InGaZnO4 (amorphous, low density, 4.75 g/cm³), O atom (bonded to 1 Ga and 2 Zn at 1.84 to 2.00 Å), undefected host, quenched structure no. 1 by HSE06 on r2SCAN geometries (remark: such values missed their lab check; a learned potential made the glass) => C_Q (e²qQ/h) of ¹⁷O 5.63 MHz